Computed values

formula	system	method	remark	result
O vacancy with added N near the interface of amorphous Al2O3 on β-Ga2O3(-201)	depth in a-Al2O3 = 0.7 Å, relative to interface 2	TASK	one site in one model; the same calculation in HSE06 missed its lab check	transition level above valence band of β-Ga2O3 (0/-1) 1.71 eV
tungsten disulphide (WS2)	S knock-on, 2H polytype, bonded to 3 W, 150-atom supercell at 0 K, r2SCAN+rVV10 lattice, recoil along [-0.11 -0.89 1 -0.55], 104° off a bond direction, passing 1.1 Å from the S atom 4.7 Å ahead, single trajectory at 15.7 eV recoil	PBEsol on r2SCAN geometries	not checked against measurements	energy stored in the relaxed damage 6.67 eV